Simulation summary

* an isolated pair of neutral N and Pd atoms, lowest electronic state found, relative to the separate atoms: scalar-relativistic r2SCAN (remark: not checked against measurements) interaction energy (1.6 Å apart) -2.125 eV
* an isolated pair of neutral Ar and V atoms, lowest electronic state found, relative to the separate atoms: scalar-relativistic r2SCAN (remark: not checked against measurements) interaction energy (0.5 Å apart) 870.0 eV, interaction energy (0.6 Å apart) 518.0 eV, interaction energy (0.7 Å apart) 315.4 eV
* an isolated pair of neutral C and Ne atoms, lowest electronic state found, relative to the separate atoms: scalar-relativistic r2SCAN (remark: not checked against measurements) interaction energy (0.7 Å apart) 53.55 eV, interaction energy (0.8 Å apart) 30.72 eV, interaction energy (0.9 Å apart) 18.23 eV, interaction energy (1 Å apart) 11.24 eV, interaction energy (1.1 Å apart) 7.217 eV, interaction energy (1.2 Å apart) 4.796 eV
* neutral Cu atom interacting with a neutral Lu atom in vacuum, lowest electronic state found, relative to the separate atoms: scalar-relativistic MP2 (remark: not checked against measurements; less sure, as one determinant describes the pair poorly) interaction energy (0.8 Å apart) 395.4 eV, interaction energy (0.9 Å apart) 229.4 eV, interaction energy (1 Å apart) 137.7 eV, interaction energy (1.1 Å apart) 83.92 eV, interaction energy (1.2 Å apart) 51.26 eV, interaction energy (1.3 Å apart) 31.29 eV
* neutral Li atom interacting with a neutral Kr atom in vacuum, lowest electronic state found, relative to the separate atoms: scalar-relativistic ωB97M-V (remark: not checked against measurements) interaction energy (1.4 Å apart) 8.094 eV, interaction energy (1.5 Å apart) 5.574 eV, interaction energy (1.6 Å apart) 3.840 eV, interaction energy (1.8 Å apart) 1.848 eV, interaction energy (2 Å apart) 0.935 eV, interaction energy (2.2 Å apart) 0.518 eV
* an isolated pair of neutral F and Sb atoms, lowest electronic state found, relative to the separate atoms: scalar-relativistic LDA (remark: not checked against measurements) interaction energy (1.1 Å apart) 41.04 eV, interaction energy (1.2 Å apart) 21.91 eV, interaction energy (1.3 Å apart) 10.20 eV, interaction energy (1.4 Å apart) 3.156 eV, interaction energy (1.5 Å apart) -0.994 eV, interaction energy (1.6 Å apart) -3.360 eV
* neutral B atom interacting with a neutral Mg atom in vacuum, lowest electronic state found, relative to the separate atoms: scalar-relativistic MP2 (remark: not checked against measurements) interaction energy (2.2 Å apart) -0.214 eV
* neutral Ca atom interacting with a neutral Hg atom in vacuum, lowest electronic state found, relative to the separate atoms: scalar-relativistic LDA (remark: not checked against measurements) interaction energy (0.7 Å apart) 711.8 eV, interaction energy (0.8 Å apart) 424.1 eV, interaction energy (0.9 Å apart) 262.3 eV, interaction energy (1 Å apart) 167.8 eV, interaction energy (1.1 Å apart) 109.9 eV, interaction energy (1.2 Å apart) 73.17 eV